{"compound": "H-covered Si(001)-2×1, strained by −1.5% in its plane", "system": "reaction GeH4(g) + H* → GeH3* + H2(g) (exchange with a surface group; the molecule's Ge atom gives one of its own H atoms to the leaving group, and takes the surface's) at a surface Si atom, 2.29 nm² slab cell", "method": "transition-state theory on RPBE//r2SCAN+rVV10", "remark": "not checked against measurements; a lower path may exist", "base-10 logarithm of the per-site rate (s⁻¹, per free site) of barrier crossing from the gas at 1 Torr and 400 °C": -11.3, "base-10 logarithm of the per-site rate (s⁻¹, per free site) of barrier crossing from the gas at 1 Torr and 600 °C": -7.5, "base-10 logarithm of the per-site rate (s⁻¹, per free site) of barrier crossing from the gas at 1 Torr and 800 °C": -5.1, "base-10 logarithm of the per-site rate (s⁻¹, per free site) of barrier crossing from the gas at 1 Torr and 1000 °C": -3.4}
{"compound": "dried amorphous SiO2, with strained, exposed Si and 1.4 free OH per nm²", "system": "reaction O-H* + HfCl4 → O-HfCl3* + HCl (first ligand exchange), 1.45 nm² slab cell", "method": "transition-state theory on HSE06-D3(BJ)//r2SCAN+rVV10", "remark": "r2SCAN+rVV10 missed its lab check on barriers; a higher saddle may lie on the way; a lower path may exist; one patch of a glass that a learned potential made", "base-10 logarithm of the per-site rate (s⁻¹, per free site) of barrier crossing from the gas at 1 Torr and 400 °C": 4.2, "log k (base 10, s⁻¹) referenced to the adsorbed state, T = 100 °C": 1.8, "log k (base 10, s⁻¹) referenced to the adsorbed state, T = 200 °C": 4.1, "log k (base 10, s⁻¹) referenced to the adsorbed state, T = 300 °C": 5.6, "log k (base 10, s⁻¹) referenced to the adsorbed state, T = 400 °C": 6.6}
{"compound": "amorphous Si3N4 with F and NH surface densities of 4.3 and 4.3 nm⁻², respectively", "system": "etch step (*N)SiF3 + H(g) → *NH + SiF3(g) (H• breaking the last Si-N back bond, from the N side; once the site has reacted with 2 HF), at a site with one Si that starts bonded to F at 1.57, F at 1.58, F at 1.58 and N at 1.67 Å, whose 1.67 Å bond breaks, 1.16 nm² cell", "method": "transition-state theory on r2SCAN+rVV10", "remark": "this method missed its lab check on barriers; a lower path may exist; its edge-sharing tetrahedra may be unusually reactive; one patch of a glass that a learned potential made; one site of one small amorphous model; semilocal DFT tends to lower or remove radicals' barriers; the surface is metastable, as it has a lower form", "log10 reaction rate (s⁻¹ per free site, from gas, 1 Torr, 25 °C)": -14.8, "log10 reaction rate (s⁻¹ per free site, from gas, 1 Torr, 250 °C)": -6.3, "log10 reaction rate (s⁻¹ per free site, from gas, 1 Torr, 600 °C)": -1.7}
{"compound": "otherwise chlorine-covered silicon (001)-(2×1) surface", "system": "reaction C2H2(g) → C2H2* (addition to dangling bonds; one C atom bonds to each site) at the two atoms of one dimer (bare Ge and bare Ge), 2.36 nm² slab cell", "method": "transition-state theory on ωB97M-V//r2SCAN+rVV10", "remark": "r2SCAN+rVV10 missed its lab check on barriers", "base-10 logarithm of the per-site rate (s⁻¹, per free site) of barrier crossing from the gas at 1 Torr and 400 °C": 4.9, "base-10 logarithm of the per-site rate (s⁻¹, per free site) of barrier crossing from the gas at 1 Torr and 600 °C": 4.4, "base-10 logarithm of the per-site rate (s⁻¹, per free site) of barrier crossing from the gas at 1 Torr and 800 °C": 4.1, "base-10 logarithm of the per-site rate (s⁻¹, per free site) of barrier crossing from the gas at 1 Torr and 1000 °C": 4.0, "log k (base 10, s⁻¹) referenced to the adsorbed state, T = 400 °C": 9.0, "log k (base 10, s⁻¹) referenced to the adsorbed state, T = 600 °C": 9.8}